formula  theory  remark  valence band offset (film relative to the substrate) [eV]  conduction band offset (film relative to the substrate) [eV]
cubic ZrO$_{2}$(110)/monoclinic SrBi$_{2}$O$_{4}$(100) heterojunction  r2SCAN+rVV10 with HSE06 band edges  -  -0.193  1.27
R-3m RbTbSe2(10-14) on R-3c Al2O3(0001)  r2SCAN+rVV10 with HSE06 band edges  4f levels left out  2.53  -3.13